Si7C3 in R3m, +1.5% biaxial strain in the (0001) plane | BLYP (remark: doubtful) | energy relative to the unstrained cell 3.515 meV/atom
FeLi2MnO4 in P2, #3, -1% biaxial strain in the (001) plane | PET-OMat-S (machine-learned potential) | energy relative to the unstrained cell 1.195 meV/atom | mean in-plane stress, positive in tension -2.065 GPa
ordered Sc0.5Al0.5N in P-6m2, #187, +1.5% shear strain between [1-100] and [0001] | MACE-MPA-0 (machine-learned potential) | energy relative to the unstrained cell 1.195 meV/atom | shear stress 2.183 GPa
Sc2GaAlO6 in Cm, -3% uniaxial strain along [010] | r²SCAN+D3(BJ)-ATM | energy relative to the unstrained cell 9.827 meV/atom | uniaxial stress, positive in tension -9.817 GPa
Sn3GeSi2N8 in Pm, +0.8% biaxial strain in the (010) plane | PBE+D3(BJ) | energy relative to the unstrained cell 1.751 meV/atom | mean in-plane stress, positive in tension 2.393 GPa
GaIn3Se3Te in P3m1, #156, -1% uniaxial strain along [0001] | PET-MAD-S 1.6+D3(BJ) (machine-learned potential) | energy relative to the unstrained cell 0.328 meV/atom | uniaxial stress, positive in tension -0.367 GPa
Co3Fe5 in Cmmm, #65, +0.75% biaxial strain in the (001) plane | SevenNet-0 (machine-learned potential) (remark: doubtful: it relaxed to a cell whose proportions differ from the given one's by over 8%) | energy relative to the unstrained cell 0.913 meV/atom | mean in-plane stress, positive in tension 1.761 GPa
ordered Si0.25Ge0.75 in P3m1, #156, +1.5% biaxial strain in the (0001) plane | DFT (PBE) | energy relative to the unstrained cell 5.215 meV/atom | mean in-plane stress, positive in tension 2.320 GPa